Computed values

[r2SCAN+rVV10] bare CoSi2(111), ending in a Si-Co-Si trilayer, C atom (in CO; bonded to O, and to Co of the surface) of reacted W(CO)6 (split into C5O5W (on Co and Si) and CO (on Co)), coverage 0.91 per nm² (remark: other products may be lower): d_C-O = 1.15 Å, C–Co bond length to the surface = 1.73 Å, vertical position with respect to the top non-H surface atom prior to adsorption = 1.4 Å
[r2SCAN+rVV10] a-Si3N4 surface at coverages of 4.3 nm⁻² for NH2 and 4.3 nm⁻² for NH, C atom (in C6O6W; bonded to O and W; 1.7 Å above the adsorbate-free surface's top heavy atom; one of 4 alike) of reacted W(CO)6 (inserted into a surface Si-N bond), 0.86 nm⁻² coverage (remark: one small patch, and a learned potential made the glass; the surface is metastable, as it has a lower form; other products may be lower): d_C-O = 1.15 Å, d_C-W = 2.03 Å
[r2SCAN+rVV10] bare, unpassivated (0001) surface of the α polymorph of Al2O3, C atom (bonded to O and 2 C, and to O of the surface) of intact adsorbed hexafluoroacetylacetone (enol), 0.73 nm⁻² coverage (remark: at best metastable, as a reacted form is lower; a bond of the surface opens): d_C-O = 1.39 Å, length of the shortest carbon–carbon bond = 1.50 Å, longest C-C bond distance = 1.56 Å, C–O bond length to the surface = 1.46 Å, vertical position with respect to the top non-H surface atom prior to adsorption = 1.8 Å
[r2SCAN+rVV10] dried amorphous SiO2, with strained, exposed Si and 1.4 free OH per nm², C atom (in C5HF6O2; bonded to O and 2 C; one of 2 alike) of reacted hexafluoroacetylacetone (enol) (split into C5HF6O2 (on Si) and H (on O)), coverage 0.69 per nm² (remark: one small patch, and a learned potential made the glass; the surface is metastable, as it has a lower form; other products may be lower): d_C-O = 1.21 Å, length of the shortest carbon–carbon bond = 1.46 Å, longest C-C bond distance = 1.55 Å, vertical position with respect to the top non-H surface atom prior to adsorption = 1.1 Å
[DFT-r2SCAN] m-HfO2, Ta dopant on a Hf site next to a C dopant on an O site, charge state +2, 3-fold coordinated O site, C1 symmetry: d(C–O) at the defect = 1.449 Å, total spin magnetic moment = 1 Bohr magnetons
[r2SCAN+rVV10] clean TiN(100) slab, C atom (bonded to O and Co, and to Ti of the surface) of intact adsorbed CoCp(CO)2, 0.86 nm⁻² coverage (remark: partly dissociated, with a bond stretched by over 18%): d_C-O = 1.17 Å, d_C-Co = 1.75 Å, C–Ti bond length to the surface = 2.51 Å, vertical position with respect to the top non-H surface atom prior to adsorption = 2.3 Å
[r2SCAN+rVV10] adsorbate-free Rh(111), C atom (bonded to O and Co, and to Rh of the surface; one of 2 alike) of intact adsorbed CoCp(CO)2, 1.01 nm⁻² coverage (remark: at best metastable, as a reacted form is lower): d_C-O = 1.18 Å, d_C-Co = 1.96 Å, C–Rh bond length to the surface = 1.91 Å, vertical position with respect to the top non-H surface atom prior to adsorption = 2.1 Å
[r2SCAN+rVV10] adsorbate-free W(110), C atom (in CO; bonded to O, and to 3 W of the surface) of the adsorbed product of the step Mo(CO)6 → Mo(CO)5* + CO*, 0.88 nm⁻² coverage (remark: the product may have lower forms): d_C-O = 1.27 Å, minimum adsorbate–substrate bond length d(C–W) = 1.95 Å, longest adsorbate–surface C–W bond = 2.37 Å, vertical position with respect to the top non-H surface atom prior to adsorption = 1.4 Å
[r2SCAN+rVV10] (111) surface of iridium with 25% of its fcc hollows occupied by oxygen in a 2×2 superstructure, C atom (bonded to O and Co, and to O of the surface) of intact adsorbed CoCp(CO)2, 0.98 nm⁻² coverage (remark: partly dissociated, with a bond stretched by over 18%; at best metastable, as a reacted form is lower; a bond of the surface opens): d_C-O = 1.20 Å, d_C-Co = 2.07 Å, C–O bond length to the surface = 1.31 Å, vertical position with respect to the top non-H surface atom prior to adsorption = 1.3 Å
[r2SCAN+rVV10] adsorbate-free Al(111), C atom (in C5MoO5; bonded to O and Mo; one of 5 alike) of the adsorbed product of the step Mo(CO)6 → Mo(CO)5* + CO*, 0.91 nm⁻² coverage (remark: the product may have lower forms): d_C-O = 1.15 Å, d_C-Mo = 2.05 Å, vertical position with respect to the top non-H surface atom prior to adsorption = 2.9 Å
[r2SCAN+rVV10] OH/H-terminated Si(100)-(2×1) (one of each per dimer, all OH on the same side of the dimer row), C atom (in C2HF3O2; bonded to 2 O and C, and to Si of the surface) of reacted CF3COOH (inserted into a surface Si-Si bond), 0.85 nm⁻² coverage (remark: other products may be lower): d_C-O = 1.40 Å, length of the C–C bond = 1.54 Å, C–Si bond length to the surface = 1.97 Å, vertical position with respect to the top non-H surface atom prior to adsorption = -0.1 Å
[r2SCAN+rVV10] Ru(0001) slab with an ordered (2×2) overlayer of O adatoms in threefold hcp positions (¼ monolayer), C atom (bonded to O and Ru of the surface) of reacted CF (split into CO (with O from the slab, on Ru) and F (on Ru)), 0.99 nm⁻² coverage (remark: other products may be lower): C–O bond length to the surface = 1.15 Å, C–Ru bond length to the surface = 1.89 Å, vertical position with respect to the top non-H surface atom prior to adsorption = 0.8 Å
[r2SCAN+rVV10] clean anatase TiO2(101), C atom (in C5HF6O2; bonded to O and 2 C; one of 2 alike) of reacted hexafluoroacetylacetone (enol) (split into C5HF6O2 (on Ti) and H (on O)), 0.86 nm⁻² coverage (remark: other products may be lower): d_C-O = 1.26 Å, length of the shortest carbon–carbon bond = 1.39 Å, longest C-C bond distance = 1.54 Å, vertical position with respect to the top non-H surface atom prior to adsorption = 2.3 Å
[r2SCAN+rVV10] bare RuAl(110), C atom (bonded to O and 2 C, and to Ru of the surface; one of 2 alike) of intact adsorbed hexafluoroacetylacetone (enol), coverage 1.00 per nm²: d_C-O = 1.42 Å, length of the shortest carbon–carbon bond = 1.44 Å, longest C-C bond distance = 1.51 Å, C–Ru bond length to the surface = 2.13 Å, vertical position with respect to the top non-H surface atom prior to adsorption = 2.2 Å
[r2SCAN+rVV10] bare C54-phase TiSi2(001), C atom (in CO; bonded to O, and to Ti of the surface) of reacted CoCp(CO)2 (split into C5H5Co (on Si and Ti), CO (on Ti) and CO (on Si and Ti)), 0.64 nm⁻² coverage (remark: the thin slab distorts; the surface is metastable, as it has a lower form; other products may be lower): d_C-O = 1.15 Å, C–Ti bond length to the surface = 2.09 Å, vertical position with respect to the top non-H surface atom prior to adsorption = 2.0 Å
[r2SCAN+rVV10] p(2×1)-O/Mo(110) (0.5 ML, threefold hollow), C atom (bonded to O and Ru, and to 2 Mo of the surface) of intact adsorbed tricarbonyl(1,3-cyclohexadiene)ruthenium, 0.89 nm⁻² coverage (remark: at best metastable, as a reacted form is lower): d_C-O = 1.23 Å, d_C-Ru = 1.97 Å, minimum adsorbate–substrate bond length d(C–Mo) = 2.27 Å, longest adsorbate–surface C–Mo bond = 2.33 Å, vertical position with respect to the top non-H surface atom prior to adsorption = 0.7 Å
[r2SCAN+rVV10] clean NiAl(110) slab, C atom (bonded to O and W, and to Ni of the surface; one of 2 alike) of intact adsorbed W(CO)6, 1.08 nm⁻² coverage (remark: at best metastable, as a reacted form is lower): d_C-O = 1.24 Å, d_C-W = 2.20 Å, C–Ni bond length to the surface = 1.82 Å, vertical position with respect to the top non-H surface atom prior to adsorption = 1.6 Å
[r2SCAN+rVV10] clean NiSi(010) surface (indexed in Pnma with b as the shortest axis), C atom (bonded to O and W, and to Si of the surface) of intact adsorbed W(CO)6, 0.89 nm⁻² coverage (remark: the thin slab distorts; the surface is metastable, as it has a lower form; a bond of the surface opens): d_C-O = 1.30 Å, d_C-W = 2.17 Å, C–Si bond length to the surface = 1.85 Å, vertical position with respect to the top non-H surface atom prior to adsorption = 1.5 Å
[r2SCAN+rVV10] ZrO2(-111) (monoclinic, hydroxylated, bridging OH at 4.5 nm⁻²), C atom (bonded to O and 2 C, and to O of the surface) of intact adsorbed hexafluoroacetylacetone (enol), 0.75 nm⁻² coverage (remark: at best metastable, as a reacted form is lower; a bond of the surface opens): d_C-O = 1.36 Å, length of the shortest carbon–carbon bond = 1.50 Å, longest C-C bond distance = 1.55 Å, C–O bond length to the surface = 1.47 Å, vertical position with respect to the top non-H surface atom prior to adsorption = 1.3 Å
[RPBE at r2SCAN's lattice] bixbyite In2O3 (Ia-3), C on O's site next to Mo on In's site, charge +3, C1 symmetry: d(C–O) at the defect = 1.343 Å
[r2SCAN+rVV10] adsorbate-free Cu(111), C atom (bonded to O and Co, and to Cu of the surface; one of 2 alike) of intact adsorbed CoCp(CO)2, 1.14 nm⁻² coverage: d_C-O = 1.17 Å, d_C-Co = 1.81 Å, C–Cu bond length to the surface = 2.03 Å, vertical position with respect to the top non-H surface atom prior to adsorption = 2.1 Å
[r2SCAN+rVV10] amorphous InGaZnO4 with a surface OH density of 6.9 nm⁻², C atom (in CO; bonded to O, and to O and In of the surface) of reacted CO (turned into CHO2 (with OH from the slab, on In and Zn)), 0.86 nm⁻² coverage (remark: one small patch, and a learned potential made the glass; the surface is metastable, as it has a lower form; other products may be lower): d_C-O = 1.22 Å, C–O bond length to the surface = 1.35 Å, C–In bond length to the surface = 2.24 Å, vertical position with respect to the top non-H surface atom prior to adsorption = 0.1 Å
[r2SCAN+rVV10] gaseous (hexafluoroacetylacetonato)(vinyltrimethylsilane)copper (Cu(hfac)(vtms)), C atom (bonded to O and 2 C; one of 2 alike), isolated molecule: d_C-O = 1.26 Å, length of the shortest carbon–carbon bond = 1.40 Å, longest C-C bond distance = 1.54 Å
[PBEsol at r2SCAN's lattice] β-Ga2O3 (#12), Ti dopant on a Ga site next to a C dopant on an O site, charge +1, at a 3-fold site of O and a 6-fold site of Ga, Cs symmetry: d(C–O) at the defect = 1.528 Å